Computed values

interstitial C near the interface of SiO2 on the polar faces of 4H-SiC (model 3), 0.6 Å into the amorphous SiO2 from interface 2, the C face, (000-1), of 4H-SiC against SiO2, bonded to 1 C + 1 O at charge +2, bonded to 1 C + 1 H + 1 O + 1 Si at charge -2 / TASK (remark: one site in one model; includes a wider rearrangement of the stack; the defect moves or rebonds away from this site; the same calculation in HSE06 missed its lab check) / defect effective U parameter centered on charge state 0 3.15 eV / defect effective U parameter centered on charge state -1 -0.42 eV